First-principles data

Ba5ScTi4O15 (Cm), V_O^{0} defect, 2a site (0.5, 0, 0.98), O-rich conditions
functional: r²SCAN
formation energy: -0.4 eV

monoclinic sodium hexafluoroscandate, V_F defect, Wyckoff 4e, fractional coordinates (0.15, 0.18, 0.45), defect formation energy minimized over allowed chemical potentials
functional: r2SCAN with HSE06 band edges
formation energy with Fermi level at valence band top (charge +1): -6.31 eV
formation energy with Fermi level at valence band top (charge 0): 1.05 eV
formation energy with Fermi level at valence band top (charge -1): 9.39 eV

rock salt magnesium oxide(1 1 0) surface, top layer MgO, then MgO
functional: r²SCAN
outer atoms move out from slab middle (Mg): -0.13 Å
outer atoms move out from slab middle (O): -0.05 Å

alpha-quartz germania, N_O–N_O pair
functional: HSE
binding energy (positive if they attract) (Fermi level at mid-gap): 1.60 eV
binding energy (positive if they attract) (Fermi level at the conduction band's bottom): -0.51 eV
binding energy (positive if they attract) (between neutral defects): 1.20 eV

Cd5TeS4 (I-4m2), Cd vacancy, site 4e at 0 0 0.19, in the growth that favours it most
functional: r2SCAN+rVV10 with HSE06 band edges
remark: further charges may be stable
formation energy with Fermi level in mid gap: 1.14 eV

Ti5Ga4 (P6_3/mcm), V_Ti^{0} defect, 6g (0.28, 0, 0.25), titanium-rich growth
functional: r²SCAN
formation energy: 1.4 eV

Ag2VO2(AsO4) (P-1), Gd_Ag defect, Wyckoff site 2i, x = 0.11, y = 0.39, z = 0.21
functional: r2SCAN with HSE06 band edges
remark: further charges may be stable; 4f levels left out
transition level above valence band (+2/+1): 1.90 eV
transition level below conduction band (+2/+1): 1.01 eV

Mg6SnO8 (Fm-3m), interstitial O, in the growth that favours it most
functional: r2SCAN with HSE06 band edges
remark: further charges may be stable; The perfect crystal gains by a distortion that a defect or a carrier set off in another calculation, so it is probably unstable at 0 K, and these numbers are for the undistorted form
formation energy with Fermi level in mid gap: 3.05 eV

Ti3Ni4P4(0 0 1) surface (Pm), top layer a half layer of P, then Ni, Ni, P and Ti and, on the other side, top layer a half layer of P, then Ti
functional: r²SCAN
mean surface energy: 1.92 J/m²
mean tensile surface stress averaged over directions: 0.6 N/m

LuYO3(1 1 -1) surface (C2), top layer O, then LuO, O and 2 Y, from the bulk band edges
functional: HSE
electron affinity: 0.3 eV

wurtzite ZnO (P63mc)
functional: r2SCAN with HSE06 band edges
p type limit above valence band: 0.03 eV
n type limit below conduction band: -1.87 eV

AlGeTe3(10-13) surface (P-31m), top layer Te, then Te, a half layer of Ge, Te, Al, Te and Te, from the bulk band edges
functional: r2SCAN+rVV10
ionization energy: 5.5 eV